Calculated properties

At the DD-PBE0 on HSE06 geometries level, chromium at the boron position in zinc-blende boron nitride (charge -1, spin 2, about Cs symmetry, nucleus: B with 4 N at 1.51 to 1.58 Å, 2.61 Å from the atom with the most spin, mean of 2 alike) shows an isotropic ¹¹B hyperfine coupling constant of 4.48 MHz, an axial part b of the boron-11 hyperfine tensor (where A∥ = a + 2b) of 1.17 MHz, an e²qQ/h for ¹¹B of -0.47 MHz and a Voronoi spin population of the atom of 0.024 electrons.